First-principles data

Q: What does r2SCAN meta-GGA give for PdAl2O4 [I-42d]?
A: The formation enthalpy is -2.35 eV/atom.

Task: estimate the r2SCAN+rVV10 result for zincblende RuC.
Answer: formation enthalpy 0.38 eV/atom

Task: estimate the r2SCAN+rVV10 result for ordered Cs0.5K0.5ZnAs(0001) [No. 164].
Answer: electron work function 1.21 eV

Task: estimate the r2SCAN meta-GGA result for La3S4 [Cmmm] (spin-orbit: if heavy).
Answer: phonon-limited resistivity at 300 K along the most conductive direction (r2SCAN, with any spin-orbit correction) 38.67 μΩ·cm, resistivity along the most resistive direction divided by that along the least resistive (r²SCAN, any spin-orbit correction included) 1.76, r2SCAN Ziman electron-phonon resistivity at 77 K, SOC-corrected where applicable 7.05 μΩ·cm, relative increase in electron-phonon resistivity with temperature at 300 K in r²SCAN (spin-orbit correction included, if any) 0.364 % per K, r2SCAN Drude scattering time τ of electrons at 300 K, including any SOC correction 12.9 fs and unscreened plasma frequency ω_p from the r²SCAN functional 2.89 eV

Q: What does r2SCAN+rVV10 give for LiSb2 [No. 225]?
A: The ω_p (E ∥ a) is 10.03 eV, the unscreened plasma frequency along b is 10.03 eV, the ω_p,c is 10.03 eV and the maximum plasma frequency over all directions is 10.03 eV.

Task: estimate the r2SCAN meta-GGA result for K2ZnSnSe4 [P4/nbm].
Answer: calculated density 4.36 g cm⁻³, formation energy with respect to competing phases 0 meV per atom and cohesive energy per atom 3.07 eV/atom

Task: estimate the HSE06 hybrid DFT result for Lu3YO6 [No. 146].
Answer: mean atomic volume 13.9 Å^3/atom

Q: What does r2SCAN+rVV10 give for PbSnTeSe [No. 160]?
A: The calculated density is 7.26 g cm⁻³, the formation energy with respect to competing phases is 25 meV per atom and the cohesive energy per atom is 3.38 eV/atom.